DFT results

Crystal & Space group & Theory & Calculated least direct gap slope with log volume [eV] & Hydrostatic bulk modulus [GPa] \\
\hline
BiCa3O3Cl3 & #62 & r²SCAN & 3.76 & 38.4 \\